PBEsol gives copper replacing rhodium (CuRh) in tetragonal Rh₂Ir₃ in I4/mmm, no. 139 (sublattice concentration 1/10) a substitution energy E_sub of 0.54 eV.

r2SCAN predicts that Sr substituting for Ba in BaMg2AgGa in I4mm (1 in 5) has a substitution energy E_sub of 0.01 eV.

rev-vdW-DF2 gives cadmium replacing manganese (CdMn) in cubic Co₄MnY in F4̄3m, no. 216 (sublattice concentration 1/4) (remark: doubtful: it includes the strain energy of another functional's geometry) a substitution energy E_sub of -0.25 eV.

HSE06 predicts that bromine replacing selenium (BrSe) (site 2 of 2) in monoclinic Al₂Cu₂Se₃Te in C2, no. 5 (sublattice concentration 1/12) has a substitution energy E_sub of 2.11 eV.

LAK predicts that C substituting for Se in α-GeSe in Pnma (1 in 16) (remark: doubtful: it includes the strain energy of another functional's geometry) has a substitution energy E_sub of 3.58 eV.

r2SCAN predicts that Cd substituting for Bi in Cu4Sn3Bi in Pmm2 (1 in 4) has a substitution energy E_sub of -0.23 eV.

PET-OMAD-S (machine-learned potential) predicts that gallium replacing silicon (GaSi) (3-fold site) in monoclinic CuLa₂Si₂ in C2/m, no. 12 (sublattice concentration 1/12) has a substitution energy E_sub of 0.40 eV.

PBEsol predicts that S substituting for Se (site 1 of 2) in Ag2Ga2Se3Te in C2 (1 in 12) has a substitution energy E_sub of -0.19 eV.